DFT results

When ZnIn₂TeS₃ (P3m1, No. 156) (orbitals: In S Te Zn) is calculated with r2SCAN+rVV10, the share of Zn s in the states at a free layer's Fermi level is 0.00 % and the share of Zn d in the states at a free layer's Fermi level is 1 %.